r2SCAN+U run on Bi3MnO7 (space group Pm) finished: Mn spin moment magnitude (with SOC) = 2.66 μ_B
r²SCAN run on triclinic MnNi2Ir6 (space group P-1) finished: Mn spin moment magnitude (with SOC) = 3.41 μ_B
r2SCAN+rVV10 run on rhombohedral Rb3U3TiS8 (space group R-3m) finished: U spin moment magnitude (with SOC) = 2.12 μ_B, Ti spin moment magnitude (with SOC) = 1.11 μ_B, net spin moment with SOC = 8.66 μB per formula unit
r2SCAN+rVV10 run on tetragonal Cs2OsOCl5 (space group I4mm) finished: Os spin moment magnitude (with SOC) = 0.85 μ_B, O spin moment magnitude (with SOC) = 0.54 μ_B
r²SCAN run on Sc5TiAu4 (space group P4/mmm) finished: Ti spin moment magnitude (with SOC) = 1.35 μ_B
r²SCAN run on monoclinic NaPb2OsO6 (space group P2_1/c) finished: Os spin moment magnitude (with SOC) = 0.46 μ_B, net spin moment with SOC = 0.92 μB per formula unit
r2SCAN+rVV10 run on orthorhombic Ba2InZrTe5 (space group Cmc2_1) finished: Zr spin moment magnitude (with SOC) = 0.47 μ_B
r²SCAN run on hexagonal FeRh6Pt (space group P-6m2) finished: Fe spin moment magnitude (with SOC) = 3.49 μ_B
r2SCAN+U+rVV10 run on trigonal Tl3Cu2NiBr9 (space group P-3m1) finished: Cu spin moment magnitude (with SOC) = 0.29 μ_B, Ni spin moment magnitude (with SOC) = 1.47 μ_B, net spin moment with SOC = 0.28 μB per formula unit
r²SCAN run on tetragonal CoNi9Pt2 (space group P4/mmm) finished: Co spin moment magnitude (with SOC) = 2.10 μ_B, Ni spin moment magnitude (with SOC) = 0.86 μ_B, Pt spin moment magnitude (with SOC) = 0.34 μ_B, net spin moment with SOC = 9.81 μB per formula unit
r²SCAN run on Ba2PuHfN4 (space group P4mm) finished: Pu spin moment magnitude (with SOC) = 3.20 μ_B, net spin moment with SOC = 3.84 μB per formula unit
r2SCAN+U run on rhombohedral WMoF6 (space group R-3) finished: W spin moment magnitude (with SOC) = 1.49 μ_B, Mo spin moment magnitude (with SOC) = 1.74 μ_B
r²SCAN run on tetragonal Cs2PtNpO6 (space group I4/mmm) finished: Pt spin moment magnitude (with SOC) = 0.50 μ_B, Np spin moment magnitude (with SOC) = 0.79 μ_B
r2SCAN+U run on orthorhombic LaCe2UO8 (space group Pmmm) finished: U spin moment magnitude (with SOC) = 0.78 μ_B
r2SCAN+rVV10 run on monoclinic Tl3PaV2Te6 (space group C2/m) finished: Pa spin moment magnitude (with SOC) = 0.38 μ_B, V spin moment magnitude (with SOC) = 2.56 μ_B, net spin moment with SOC = 5.97 μB per formula unit
r²SCAN run on cubic GaMo4Te4S4 (space group F-43m) finished: Mo spin moment magnitude (with SOC) = 0.17 μ_B, net spin moment with SOC = 0.99 μB per formula unit
r²SCAN run on Ba3PaTi2O9 (space group P-3m1) finished: Ti spin moment magnitude (with SOC) = 0.34 μ_B, net spin moment with SOC = 0.99 μB per formula unit
r²SCAN run on orthorhombic CsPu2F7 (space group Cmmm) finished: Pu spin moment magnitude (with SOC) = 4.23 μ_B
r²SCAN run on monoclinic Li3Rh2NpS6 (space group C2/m) finished: Np spin moment magnitude (with SOC) = 3.14 μ_B
r²SCAN run on tetragonal RhPt3Cu2 (space group P4/mmm) finished: Rh spin moment magnitude (with SOC) = 1.04 μ_B, net spin moment with SOC = 1.76 μB per formula unit
r²SCAN run on TiTaNi (space group Fddd) finished: Ti spin moment magnitude (with SOC) = 0.24 μ_B, net spin moment with SOC = 0.24 μB per formula unit
r²SCAN run on orthorhombic TlNiPu2S4 (space group Cmcm) finished: Ni spin moment magnitude (with SOC) = 0.78 μ_B, Pu spin moment magnitude (with SOC) = 4.48 μ_B
r2SCAN+U run on Ag6NpCl12 (space group R-3) finished: Np spin moment magnitude (with SOC) = 2.74 μ_B, net spin moment with SOC = 2.76 μB per formula unit
r²SCAN run on tetragonal La2MnAuC (space group P4/mmm) finished: Mn spin moment magnitude (with SOC) = 3.08 μ_B
r²SCAN run on orthorhombic TaCoPd2 (space group Amm2) finished: Co spin moment magnitude (with SOC) = 1.49 μ_B
r2SCAN+U run on rhombohedral TiW(PO4)3 (space group R3c) finished: W spin moment magnitude (with SOC) = 0.42 μ_B
r²SCAN run on tetragonal Am2PoO2 (space group I4/mmm) finished: Am spin moment magnitude (with SOC) = 5.33 μ_B, Po spin moment magnitude (with SOC) = 0.18 μ_B, net spin moment with SOC = 11.82 μB per formula unit
r2SCAN+rVV10 run on tetragonal Cs2AuBr4 (space group P4/mmm) finished: Au spin moment magnitude (with SOC) = 0.35 μ_B
r²SCAN run on orthorhombic Ta14VW (space group Cmmm) finished: V spin moment magnitude (with SOC) = 1.55 μ_B
r2SCAN+U run on trigonal KPuTiO6 (space group P-31c) finished: Pu spin moment magnitude (with SOC) = 1.12 μ_B, net spin moment with SOC = 0.96 μB per formula unit
r²SCAN run on monoclinic Sc3HfIn (space group P2_1/m) finished: Hf spin moment magnitude (with SOC) = 0.23 μ_B
r2SCAN+rVV10 run on Li3CePa2Te6 (space group C2/m) finished: Ce spin moment magnitude (with SOC) = 1.19 μ_B, Pa spin moment magnitude (with SOC) = 1.28 μ_B, net spin moment with SOC = 4.72 μB per formula unit